Fe3NbV2 [No. 123] by r2SCAN -> ⟨q_Bader⟩(Nb) 0.69 e, ⟨q_Bader⟩(V) 0.81 e, ⟨q_Bader⟩(Fe) -0.77 e